Calculations on a technetium substitutional on silicon in low quartz (SiO2) (charge -1, spin 2, about C2 symmetry, nucleus: Tc with 4 O at 1.93 to 1.97 Å, part of the defect and with the most spin) with DD-PBE0 on HSE06 geometries (remark: not checked against measurements) yield a quadrupole coupling constant C_Q of ⁹⁹Tc of -60.7 MHz.
With HSE06, we obtain for a technetium substitutional on gallium in GaN (charge +2, spin 1, about C3v symmetry, nucleus: Tc with 4 N at 1.90 to 1.92 Å, part of the defect and with the most spin) (remark: not checked against measurements) a quadrupole coupling constant C_Q of ⁹⁹Tc of -3.13 MHz and a η of 0.00.
Calculations on a technetium substitutional on zirconium in monoclinic ZrO2 (charge -1, spin 1, about C1 symmetry, nucleus: Tc with 6 O at 2.00 to 2.22 Å, part of the defect and with the most spin) with PBEsol on HSE06 geometries (remark: not checked against measurements) yield a quadrupole coupling constant C_Q of ⁹⁹Tc of -49.1 MHz.
With HSE06, we obtain for a technetium substitutional on tin in tetragonal rutile SnO2 (charge +1, spin 1, about C2h symmetry, nucleus: Tc with 6 O at 1.94 to 1.99 Å, part of the defect and with the most spin) (remark: not checked against measurements) a quadrupole coupling constant C_Q of ⁹⁹Tc of 50.7 MHz and a η of 0.63.